Computed values

Formula & Symmetry & System & Method & Net spin on all the Al atoms [electrons] & Net spin on all the O atoms [electrons] \\
\hline
alpha-Al$_2$O$_3$ & R$\bar{3}$c & interstitial O (O$_{i}$), charge state +1, total spin 1/2, approximate point group C1 & PBEsol on HSE06 geometries & 0.01 & 0.99 \\